DFT results

We ran DFT-PBE on orthorhombic Pb₃Zr₂TiO₉ in No. 38 (under biaxial strain of -1.5% in the (001) plane) and found that its longest Zr bond length in the first coordination shell is 2.289 Å and its ε_zz (z normal to the (001) plane) is 1.387 %.